At the DFT (PBEsol) level, VTl2F4 [#139] (+1.6% biaxial strain in the (001) plane) shows a density of states within about 0.2 eV of the Fermi level of 0.473 states/eV per atom, a spin polarisation near the Fermi level of 77.04 %, a largest spin moment on one atom of 2.124 μB, an energy relative to the unstrained cell of 1.835 meV/atom and a mean in-plane stress, positive in tension of 1.161 GPa. At the optB86b-vdW level, BeCN2 [#119] (+4.5% biaxial strain in the (001) plane) shows a computed smallest direct gap of 4.163 eV. At the HSE12s level, TiMo5 [P-1] shows a computed band gap of 0.00 eV. At the HSE06 hybrid DFT level, InNbO3 [#160] (remark: without LO-TO splitting) shows a highest zone-center phonon of 641 cm-1. At the EAM (force field) level, Pt2Cu3Ag3 [#69] shows a volume of 14.3 Å³/atom. According to HISS, FeCo3Cu2 [#10] has a volume of 12.5 Å³/atom. According to PBE0, ScZnAlO4 [#160] has a computed smallest direct gap of 5.790 eV. According to HSE06 hybrid DFT, full-Heusler MnRh2Sb [#225] has a formation energy of -0.72 eV/atom. According to r2SCAN meta-GGA, Ba2SrCaO8 [#71] (remark: doubtful) has a hole mass (harmonic mean over directions) of 2.621 m_e. According to PET-OMAD-S (machine-learned potential), ordered Ga0.8Al0.2As [#82] has a volume of 22.8 Å³/atom. According to r2SCAN meta-GGA, geikielite (magnesium metatitanate) has a formation energy of -3.24 eV/atom. In the lab, it shows a formation enthalpy of -1572.6 kJ/mol (298.15 K, solution calorimetry). At the AM05 level, RbLi2BiBr6 [#148] shows a computed band gap of 3.37 eV.